Computed values

Calculations on zinc blende GaN doped with 4.17% Cr on the cation sites (stress-free, Ga46Cr2N48 SQS supercell, one configuration) with r2SCAN+rVV10 (remark: not checked against measurements) yield a lattice parameter a of 4.493 angstrom.